Computed values

TiN(100) clean surface, reaction GaMe3 → GaMe2* + Me* (dissociative adsorption), cell cross-section 1.16 nm² parallel to the surface
functional: r2SCAN+rVV10
remark: its electronic state is in doubt; the saddle may be that of another motion
R(Ga-C) in the transition-state geometry, bond broken: 3.61 Å
νi(TS), lower bound: 21 1/cm

Langmuir–Hinshelwood step N₂H₄* + Cl* → NH₂NH* + HCl* on the (211) surface of Rh precovered with 5.6 Cl per nm², 1.07 nm² of surface per periodic cell
functional: rev-vdW-DF2
remark: not checked against measurements
reaction energy for separately adsorbed reactants and products: 0.75 eV

the gas-phase ligand exchange CoCl2 + Si2H6 → CoHCl + SiH3SiH2Cl
functional: transition-state theory with Eckart tunneling on PBE0-D3(BJ)//ωB97X-D3(BJ)
remark: not checked against measurements
log10 of the bimolecular rate constant in cm³/(molecule·s) at 100 °C (high-pressure limit): -19.4
log10 of the bimolecular rate constant in cm³/(molecule·s) at 200 °C (high-pressure limit): -18.2
log10 of the bimolecular rate constant in cm³/(molecule·s) at 300 °C (high-pressure limit): -17.3
log10 of the bimolecular rate constant in cm³/(molecule·s) at 400 °C (high-pressure limit): -16.7

H (one atom) on suspended graphene with a 21.8° tilt boundary of pentagons and heptagons
functional: rev-vdW-DF2 on r2SCAN+rVV10 geometries
remark: r2SCAN+rVV10 missed the one such barrier measured; bonds of the sheet break open; partly strain, at r2SCAN+rVV10's lattice constant
energy of the penetration transition state with respect to the isolated atom: 1.24 eV
energy at the through-sheet transition state with respect to half a H₂ molecule: 3.66 eV
energy at the highest point of the path through the sheet, relative to an adatom on the pristine sheet: 2.19 eV

Ag substituting for Rh at the Σ5 (310)[001] symmetric tilt grain boundary in RhAl with the CsCl structure, one solute per 0.84 nm² of boundary area
functional: r2SCAN
remark: not checked against measurements
E_seg at the most stable segregation site, relative to a substitutional site in bulk RhAl (negative if bound): -1.45 eV

amorphous In-Ga-Zn-O (In:Ga:Zn = 1:4:1), O atom (bonded to 2 In, 1 Ga and 1 Zn at 2.04 to 2.33 Å), defect-free, melt-quenched sample 7
functional: r2SCAN
remark: such values missed their lab check; a learned potential made the glass
¹⁷O quadrupole coupling constant (C_Q): 3.19 MHz
quadrupolar asymmetry: 0.74

In monomer on W(100)
functional: transition-state theory on r2SCAN+rVV10
remark: this method missed its lab check on barriers; the slab's magnetism may be an artefact; the prefactor is assumed, and may be tenfold off
Γex per path for adatom exchange with a surface atom at 25 °C: 1.2e-17 s⁻¹
Γex per path for adatom exchange with a surface atom at 100 °C: 1e-11 s⁻¹
Γex per path for adatom exchange with a surface atom at 250 °C: 5.7e-05 s⁻¹
Γex per path for adatom exchange with a surface atom at 400 °C: 0.32 s⁻¹

quartz (silicon(IV) oxide) (P3₂21), substitutional zirconium on the silicon site complexed with a hydrogen interstitial (Zr_Si–Hᵢ), net magnetization 1 μB (q = 0), 0 μB (q = -1), metastable geometry for q = -1
functional: HSE06
remark: one charge is never the lowest (negative U)
acceptor ionization energy (0/-): 5.48 eV
(0/-) charge transition level below the CBM: 2.34 eV

bare hexagonal La2O3(0001), etch step *OH + *OH → *O + H2O(g) (H2O forming from OH and a neighbouring OH; once the site has reacted with 2 HBr), 1.20 nm² cell
functional: HSE06-D3(BJ)//r2SCAN+rVV10
remark: not checked against measurements; includes a rearrangement after desorption; the product is barely a minimum
energy required to desorb the volatile reaction product: 0.47 eV

sapphire (aluminum(III) oxide), substitutional palladium on the aluminum site (PdAl), charge 0, spin 1/2, about C1 symmetry, nucleus: O with 3 Al at 1.83 to 1.97 Å and 1 Pd at 1.98 Å, 1.98 Å from the atom with the most spin
functional: HSE06
l = 1 component of the spin population in the atom's PAW sphere: 0.012 electrons

beta-gallium sesquioxide (C2/m), substitutional rhodium on the gallium site (RhGa), neutral defects on octahedrally coordinated Ga sites at 1×10²⁰ cm⁻³, orientation-averaged
functional: HSE06 (partly with r2SCAN force constants) + T-matrix and Boltzmann transport
remark: the same calculation in r2SCAN missed its lab check
lattice thermal conductivity at 300 K with a boundary scattering length of 20 nm: 5.47 W/mK
lattice thermal conductivity at 300 K with a boundary scattering length of 100 nm: 8.76 W/mK
lattice thermal conductivity at 300 K with a boundary scattering length of 1000 nm: 13.1 W/mK

an N dangling bond (backed by two Si) with added H near the interface of Si3N4 on the polar faces of GaN, 5.4 Å into the amorphous Si3N4 from interface 1, the Ga face, (0001), of GaN against Si3N4
functional: HSE06
remark: one site in one model; a lower structure may be missing; not checked against measurements
final-minus-initial energy of the passivation reaction, exchanging atoms with molecular H₂, at EF = Ev + Eg/2 of GaN: -2.50 eV